We ran PBEsol ΔSCF on r²SCAN+rVV10 geometries on a surface Rh atom (bonded to H and 9 Rh; level with the adsorbate-free surface's top heavy atom; one of 4 alike) beside reacted SiH2(NMe2)2 (split into C4H12N2Si (on Rh) and 2 × H (on Rh)) on bare Rh(111) (coverage 1.01 per nm²) (remark: its lab check passed, but had no case like this; other products may be lower) and found that its core-level Rh 3d5/2 binding energy (from the Fermi level, calibrated to one measured line) is 306.80 eV and its core-level Rh 3d5/2 binding-energy shift (relative to the substrate's own line) is -0.42 eV.